Computed values

As1 B2 P1 (I-42d), -3% uniaxial strain along [110]
functional: r2SCAN+D3(BJ)
remark: doubtful
static dielectric constant: 9.2

Cs1 Li2 Sb1 (Pmmn)
functional: PBEsol
remark: doubtful
static dielectric constant: 11.7

Cd1 Hf1 N2 (R-3m), -1.6% biaxial strain in the (0001) plane
functional: r2SCAN
remark: doubtful: two programs disagree under PBEsol
static dielectric constant: 54.0

Rb2Zn2OSe2 (C2/m), -1% uniaxial strain along [100]
functional: r2SCAN
static dielectric constant: 9.5

Au1 Bi2 K4 Rb1 (R-3m)
functional: r2SCAN
remark: doubtful
static dielectric constant: 14.0

Hf1 N4 Zr2 (Cm)
functional: PBEsol
remark: doubtful
static dielectric constant: 46.2

Cs2 O4 Rb2 Th1 (C2/m)
functional: r2SCAN+D4
static dielectric constant: 11.4

KTaF6 (potassium hexafluorotantalate(V)) (R-3)
functional: r2SCAN
static dielectric constant: 3.4

B2 Br1 Cl1 O6 Sr4 (P3m1), on the lattice of Ba4B2O6BrCl
functional: r2SCAN+D3(BJ)-ATM
static dielectric constant: 13.3

Ca3 S1 Se2 (P-3m1)
functional: PBEsol
static dielectric constant: 11.9

Ca1 Cd1 S4 Zn2 (Amm2), +1.5% uniaxial strain along [100]
functional: PBEsol
static dielectric constant: 9.1

Rb2InBiI6 (R-3)
functional: PBEsol
remark: doubtful
static dielectric constant: 19.0

Ga2 Se5 (I4/m)
functional: r2SCAN+D3(BJ)-ATM
static dielectric constant: 23.8

Cl1 Hf1 S2 Tl1 (P2_1/m), +3% uniaxial strain along [010], other dimensions held
functional: PBEsol
remark: doubtful
static dielectric constant: 26.2

Ga1 In1 Se2 (P-1)
functional: r2SCAN
static dielectric constant: 24.9

Ba4 C2 Cu1 Na1 O10 (I-42m)
functional: PBEsol
static dielectric constant: 14.4